First-principles data

With PBEsol, we obtain for diffusion of nitrogen along the Σ5 (210)[001] symmetrical tilt grain boundary in body-centered cubic molybdenum (remark: the same calculation in r2SCAN missed its lab check) a segregation energy from its most stable site in bulk Mo (negative if bound) of -2.22 eV.